Calculated properties

1. a-InGaZnO4, surface OH number density = 6.9 per nm², etch step *Zn + *OH + HBr(g) → *Zn-Br + H2O(g) (HBr turning OH into H2O, with its Br going to Zn), periodic surface cell, 1.16 nm² in area: r²SCAN+rVV10 (remark: one patch of a glass that a learned potential made; the surface is metastable, as it has a lower form) length of the Zn–Br bond formed in the reaction, in the product geometry 2.55 Å